Q: What does HSE06@PBE give for the (010) surface of M'-YTaO4 in P2/c (16.6 Å film)?
A: The E_vac − E_VBM is 8.78 eV.

Experiment gives In2O3 (Ia-3) an ionisation energy of 8.15 eV.
Q: What does DFT-PBEsol give for the (0001) surface of In2O3 in P3121 (9.8 Å film)?
A: The E_vac − E_VBM is 6.93 eV.

Q: What does optB88-vdW give for an ultrathin sheet of ordered WS0.5Se1.5 in No. 26 (1 monolayer) (remark: doubtful)?
A: The E_vac − E_VBM is 5.61 eV.

Task: estimate the DFT (LDA) result for a thin film exposing the (001) face of Cu1 In1 Na2 P2 (thickness ~7 Å, Li replacing the outermost Na atoms).
Answer: E_vac − E_VBM 3.46 eV

Q: What does DFT-HSE06 give for an ultrathin sheet of S4 Sn1 Zr1 in No. 10 (4 monolayers)?
A: The E_vac − E_VBM is 7.04 eV.

Experiment gives SiO2 (amorphous) an ionisation energy of 9.4 eV.
Q: What does LAK give for the (100) surface of rutile-type SiO2 (thickness t = 6.3 Å)?
A: The E_vac − E_VBM is 9.20 eV.

Task: estimate the DFT-PBEsol result for the (11-20) surface of ordered GaP0.25As0.75 in No. 160 (thickness t = 8.0 Å).
Answer: E_vac − E_VBM 5.01 eV

Q: What does DFT-r2SCAN give for the (010) surface of ordered In0.5Sc0.25Al0.25N in No. 8 (thickness t = 3.4 Å)?
A: The E_vac − E_VBM is 5.10 eV.

In experiments on SrF2 (Fm-3m), the ionisation energy is 10.96 eV (printed as work function, counted from valence band top).
Q: What does DFT-PBEsol give for the (010) surface of SrF2 in Pnma (7.5 Å film)?
A: The E_vac − E_VBM is 7.29 eV.

Q: What does DFT-PBE give for the (11-20) surface of K2 Pt1 Si2 in No. 164 (thickness t = 8.6 Å)?
A: The E_vac − E_VBM is 3.58 eV.

Task: estimate the DFT (LDA) result for an ultrathin sheet of ordered Hf0.25Zr0.75S2 in No. 164 (1 monolayer).
Answer: E_vac − E_VBM 6.55 eV

Task: estimate the HSE06@PBE result for the (11-20) surface of wurtzite MgSe (thickness t = 4.2 Å).
Answer: E_vac − E_VBM 7.03 eV

Q: What does DFT-PBEsol give for the (100) surface of Hf1 N1 Nb1 O3 in No. 4 (thickness t = 9.9 Å)?
A: The E_vac − E_VBM is 7.03 eV.

Task: estimate the DFT (LDA) result for an ultrathin sheet of S1 Se1 Zr1 in No. 156 (5 monolayers) (remark: doubtful).
Answer: E_vac − E_VBM 5.97 eV

Q: What does DFT-PBE give for the (11-20) surface of Br1 Cl1 Cu1 Li1 in No. 156 (thickness t = 3.9 Å)?
A: The E_vac − E_VBM is 5.08 eV.

Q: What does DFT-HSE06 give for an ultrathin sheet of Al1 N1?
A: The E_vac − E_VBM is 6.13 eV.